At the r²SCAN level, In$_4$Au$_4$Sr$_3$ [Immm] shows a ħω_p (intraband, unscreened) of 3.92 eV, a minimum principal-axis bare plasma energy ħω_p,min of 3.53 eV, a position of the lowest plasmon resonance of 11.17 eV, a −Re(ε)/Im(ε) at a wavelength of 633 nm of 0.35, a solar absorptivity of the opaque material of 38 % and a daylight transmittance of a 10 nm film of 32 %. At the r²SCAN level, TaCo3B2 [P6/mmm] shows a ħω_p (intraband, unscreened) of 5.13 eV, a minimum principal-axis bare plasma energy ħω_p,min of 3.03 eV, a position of the lowest plasmon resonance of 16.90 eV, a −Re(ε)/Im(ε) at a wavelength of 633 nm of 0.19, a solar absorptivity of the opaque material of 38 % and a daylight transmittance of a 10 nm film of 23 %. At the r²SCAN level, Ga$_3$Pd$_{12}$Ta [P4/mmm] shows a ħω_p (intraband, unscreened) of 3.24 eV, a minimum principal-axis bare plasma energy ħω_p,min of 2.36 eV, a −Re(ε)/Im(ε) at a wavelength of 633 nm of 0.02, a solar absorptivity of the opaque material of 39 %, a daylight transmittance of a 10 nm film of 13 % and a spectral extent of optical hyperbolicity of 0.00 eV. At the r2SCAN+rVV10 level, Cu$_2$LaCa$_2$Ge$_2$ [R$\bar{3}$m] shows a ħω_p (intraband, unscreened) of 2.84 eV, a minimum principal-axis bare plasma energy ħω_p,min of 2.44 eV, a position of the lowest plasmon resonance of 12.18 eV, a solar absorptivity of the opaque material of 51 %, a daylight transmittance of a 10 nm film of 37 % and a spectral extent of optical hyperbolicity of 0.00 eV. According to r²SCAN, In$_4$IrSr [Pmma] has a ħω_p (intraband, unscreened) of 3.43 eV, a minimum principal-axis bare plasma energy ħω_p,min of 2.95 eV, a position of the lowest plasmon resonance of 12.30 eV, a solar absorptivity of the opaque material of 43 %, a daylight transmittance of a 10 nm film of 15 % and a spectral extent of optical hyperbolicity of 0.00 eV. At the r²SCAN level, Mo$_5$W$_6$Sc [Immm] shows a ħω_p (intraband, unscreened) of 5.73 eV, a minimum principal-axis bare plasma energy ħω_p,min of 5.56 eV, a position of the lowest plasmon resonance of 15.38 eV, a −Re(ε)/Im(ε) at a wavelength of 633 nm of 0.05, a solar absorptivity of the opaque material of 35 % and a daylight transmittance of a 10 nm film of 17 %. At the r²SCAN level, RhYSb [P$\bar{6}$2m] shows a ħω_p (intraband, unscreened) of 2.35 eV, a minimum principal-axis bare plasma energy ħω_p,min of 1.96 eV, a position of the lowest plasmon resonance of 14.90 eV, a solar absorptivity of the opaque material of 52 %, a daylight transmittance of a 10 nm film of 29 % and a spectral extent of optical hyperbolicity of 0.00 eV. At the r²SCAN level, ZrPtIn2 [Cmcm] shows a ħω_p (intraband, unscreened) of 3.10 eV, a minimum principal-axis bare plasma energy ħω_p,min of 3.01 eV, a position of the lowest plasmon resonance of 13.26 eV, a solar absorptivity of the opaque material of 43 %, a daylight transmittance of a 10 nm film of 20 % and a spectral extent of optical hyperbolicity of 0.00 eV. At the r²SCAN level, Ba2Pd4AgGe3 [P-4m2] shows a ħω_p (intraband, unscreened) of 4.19 eV, a minimum principal-axis bare plasma energy ħω_p,min of 2.84 eV, a position of the lowest plasmon resonance of 11.82 eV, a −Re(ε)/Im(ε) at a wavelength of 633 nm of 0.57, a solar absorptivity of the opaque material of 40 % and a daylight transmittance of a 10 nm film of 44 %. At the r²SCAN level, Y$_4$CTe$_2$Se [P2/m] shows a ħω_p (intraband, unscreened) of 2.67 eV, a minimum principal-axis bare plasma energy ħω_p,min of 2.05 eV, a position of the lowest plasmon resonance of 15.97 eV, a solar absorptivity of the opaque material of 66 %, a daylight transmittance of a 10 nm film of 52 % and a spectral extent of optical hyperbolicity of 0.00 eV. According to r²SCAN, Nb$_5$Ta$_2$Ti$_2$ [P$\bar{1}$] has a ħω_p (intraband, unscreened) of 4.77 eV, a minimum principal-axis bare plasma energy ħω_p,min of 4.50 eV, a position of the lowest plasmon resonance of 10.22 eV, a −Re(ε)/Im(ε) at a wavelength of 633 nm of 0.39, a solar absorptivity of the opaque material of 31 % and a daylight transmittance of a 10 nm film of 29 %. At the r²SCAN level, BaCa2MgPd [P4/mmm] shows a ħω_p (intraband, unscreened) of 3.10 eV, a minimum principal-axis bare plasma energy ħω_p,min of 2.94 eV, a position of the lowest plasmon resonance of 7.31 eV, a −Re(ε)/Im(ε) at a wavelength of 633 nm of 0.59, a solar absorptivity of the opaque material of 45 % and a daylight transmittance of a 10 nm film of 45 %. At the r²SCAN level, CuTi$_{10}$Sb$_5$ [I422] shows a ħω_p (intraband, unscreened) of 2.14 eV, a minimum principal-axis bare plasma energy ħω_p,min of 1.47 eV, a position of the lowest plasmon resonance of 17.77 eV, a −Re(ε)/Im(ε) at a wavelength of 633 nm of 0.01, a solar absorptivity of the opaque material of 47 % and a daylight transmittance of a 10 nm film of 35 %. According to r²SCAN, PtCaGe$_2$ [Cmcm] has a ħω_p (intraband, unscreened) of 3.81 eV, a minimum principal-axis bare plasma energy ħω_p,min of 2.89 eV, a solar absorptivity of the opaque material of 47 %, a daylight transmittance of a 10 nm film of 32 % and an absorptive part ε$_2$ of the interband dielectric function averaged from 800 to 2500 nm of 27. According to r²SCAN, YSrS$_2$ [R$\bar{3}$m] has a ħω_p (intraband, unscreened) of 4.51 eV, a minimum principal-axis bare plasma energy ħω_p,min of 3.92 eV, a position of the lowest plasmon resonance of 2.17 eV, a width of the transparent window on the high-energy side of the plasmon of 1.79 eV, a −Re(ε)/Im(ε) at a wavelength of 633 nm of 1.1 and a solar absorptivity of the opaque material of 47 %. At the r2SCAN+rVV10 level, InZnSr$_2$N [P2$_1$/m] shows a ħω_p (intraband, unscreened) of 3.06 eV, a minimum principal-axis bare plasma energy ħω_p,min of 0.77 eV, a position of the lowest plasmon resonance of 9.29 eV, a solar absorptivity of the opaque material of 54 %, a daylight transmittance of a 10 nm film of 48 % and a spectral extent of optical hyperbolicity of 0.49 eV. According to r²SCAN, RhPt2Al4 [R-3m] has a ħω_p (intraband, unscreened) of 4.85 eV, a minimum principal-axis bare plasma energy ħω_p,min of 3.58 eV, a position of the lowest plasmon resonance of 20.37 eV, a −Re(ε)/Im(ε) at a wavelength of 633 nm of 0.05, a solar absorptivity of the opaque material of 44 % and a daylight transmittance of a 10 nm film of 25 %. At the r²SCAN level, Pt$_8$Ca$_3$Ge [R3m] shows a ħω_p (intraband, unscreened) of 3.66 eV, a minimum principal-axis bare plasma energy ħω_p,min of 3.55 eV, a −Re(ε)/Im(ε) at a wavelength of 633 nm of 0.00, a solar absorptivity of the opaque material of 41 %, a daylight transmittance of a 10 nm film of 21 % and a spectral extent of optical hyperbolicity of 0.00 eV. At the r²SCAN level, In$_3$Ag$_8$Sr$_3$ [Immm] shows a ħω_p (intraband, unscreened) of 4.23 eV, a minimum principal-axis bare plasma energy ħω_p,min of 4.07 eV, a position of the lowest plasmon resonance of 8.80 eV, a −Re(ε)/Im(ε) at a wavelength of 633 nm of 1.1, a solar absorptivity of the opaque material of 25 % and a daylight transmittance of a 10 nm film of 34 %. According to r²SCAN, Ga3Bi [Pm-3m] has a ħω_p (intraband, unscreened) of 9.21 eV, a position of the lowest plasmon resonance of 13.36 eV, a −Re(ε)/Im(ε) at a wavelength of 633 nm of 2.2, a solar absorptivity of the opaque material of 14 %, a daylight transmittance of a 10 nm film of 14 % and an absorptive part ε$_2$ of the interband dielectric function averaged from 800 to 2500 nm of 73. According to r²SCAN, RhTmB$_4$ [Pbam] has a ħω_p (intraband, unscreened) of 2.91 eV, a minimum principal-axis bare plasma energy ħω_p,min of 2.41 eV, a position of the lowest plasmon resonance of 21.32 eV, a solar absorptivity of the opaque material of 54 %, a daylight transmittance of a 10 nm film of 30 % and a spectral extent of optical hyperbolicity of 0.00 eV. According to r²SCAN, FeNi$_4$S$_4$ [I$\bar{4}$2m] has a ħω_p (intraband, unscreened) of 2.98 eV, a minimum principal-axis bare plasma energy ħω_p,min of 2.87 eV, a position of the lowest plasmon resonance of 21.44 eV, a −Re(ε)/Im(ε) at a wavelength of 633 nm of 0.41, a solar absorptivity of the opaque material of 43 % and a daylight transmittance of a 10 nm film of 34 %. According to r²SCAN, Ga$_3$LaCa [Cmcm] has a ħω_p (intraband, unscreened) of 2.92 eV, a minimum principal-axis bare plasma energy ħω_p,min of 1.46 eV, a position of the lowest plasmon resonance of 12.69 eV, a solar absorptivity of the opaque material of 50 %, a daylight transmittance of a 10 nm film of 26 % and a spectral extent of optical hyperbolicity of 0.00 eV. According to r²SCAN, CuRh$_2$Hf [Fm$\bar{3}$m] has a ħω_p (intraband, unscreened) of 4.52 eV, a position of the lowest plasmon resonance of 13.88 eV, a −Re(ε)/Im(ε) at a wavelength of 633 nm of 0.25, a solar absorptivity of the opaque material of 42 %, a daylight transmittance of a 10 nm film of 28 % and an absorptive part ε$_2$ of the interband dielectric function averaged from 800 to 2500 nm of 39. At the r²SCAN level, MnTiGe [P$\bar{6}$2m] shows a ħω_p (intraband, unscreened) of 2.27 eV, a minimum principal-axis bare plasma energy ħω_p,min of 1.55 eV, a position of the lowest plasmon resonance of 18.00 eV, a −Re(ε)/Im(ε) at a wavelength of 633 nm of 0.01, a solar absorptivity of the opaque material of 47 % and a daylight transmittance of a 10 nm film of 26 %. At the r²SCAN level, Sn$_8$MgCa$_2$ [P4/mmm] shows a ħω_p (intraband, unscreened) of 5.94 eV, a minimum principal-axis bare plasma energy ħω_p,min of 5.47 eV, a position of the lowest plasmon resonance of 13.04 eV, a −Re(ε)/Im(ε) at a wavelength of 633 nm of 1.2, a solar absorptivity of the opaque material of 20 % and a daylight transmittance of a 10 nm film of 19 %. According to r²SCAN, Sc5ZrN4 [C2/m] has a ħω_p (intraband, unscreened) of 2.71 eV, a minimum principal-axis bare plasma energy ħω_p,min of 1.82 eV, a position of the lowest plasmon resonance of 13.33 eV, a −Re(ε)/Im(ε) at a wavelength of 633 nm of 0.15, a solar absorptivity of the opaque material of 50 % and a daylight transmittance of a 10 nm film of 45 %. According to r²SCAN, ZnSrC [C2/m] has a ħω_p (intraband, unscreened) of 4.21 eV, a minimum principal-axis bare plasma energy ħω_p,min of 0.95 eV, a position of the lowest plasmon resonance of 3.57 eV, a width of the transparent window on the high-energy side of the plasmon of 0.00 eV, a −Re(ε)/Im(ε) at a wavelength of 633 nm of 0.74 and a solar absorptivity of the opaque material of 45 %. According to r2SCAN+rVV10, Bi$_3$OTe$_3$ [P6$_3$/m] has a ħω_p (intraband, unscreened) of 4.23 eV, a minimum principal-axis bare plasma energy ħω_p,min of 0.69 eV, a position of the lowest plasmon resonance of 5.77 eV, a solar absorptivity of the opaque material of 42 %, a daylight transmittance of a 10 nm film of 22 % and a spectral extent of optical hyperbolicity of 1.50 eV. According to r²SCAN, Sn$_2$Pd$_5$La [Immm] has a ħω_p (intraband, unscreened) of 4.11 eV, a minimum principal-axis bare plasma energy ħω_p,min of 3.40 eV, a position of the lowest plasmon resonance of 11.54 eV, a solar absorptivity of the opaque material of 44 %, a daylight transmittance of a 10 nm film of 30 % and a spectral extent of optical hyperbolicity of 0.00 eV. At the r²SCAN level, Y$_3$LuS$_4$ [C2/m] shows a ħω_p (intraband, unscreened) of 6.23 eV, a minimum principal-axis bare plasma energy ħω_p,min of 5.78 eV, a position of the lowest plasmon resonance of 3.10 eV, a width of the transparent window on the high-energy side of the plasmon of 0.00 eV, a −Re(ε)/Im(ε) at a wavelength of 633 nm of 4.3 and a solar absorptivity of the opaque material of 20 %. At the r²SCAN level, Fe$_2$HfSc [Fm$\bar{3}$m] shows a ħω_p (intraband, unscreened) of 3.60 eV, a position of the lowest plasmon resonance of 14.79 eV, a −Re(ε)/Im(ε) at a wavelength of 633 nm of 0.08, a solar absorptivity of the opaque material of 43 %, a daylight transmittance of a 10 nm film of 25 % and an absorptive part ε$_2$ of the interband dielectric function averaged from 800 to 2500 nm of 31.